First-principles data

An O atom (bonded to 2 In, 1 Ga and 1 Zn; 3.60 Å from the defect) at an O vacancy holding one H (charge +1; as H on metal; the missing O was bonded to 2 In and 2 Zn; nearest metals In at 2.2 Å, Zn at 2.3 Å, Zn at 3.2 Å, In at 3.3 Å and Ga at 3.5 Å) in InGaZnO₄ in a low-density amorphous state at 5.24 g/cm³ was studied in HSE06 on r2SCAN geometries (remark: such values missed their lab check; a learned potential made the glass; includes a lasting rearrangement of the glass; the sign means little, as η is near 1), where its C_Q(¹⁷O) equals 1.75 MHz.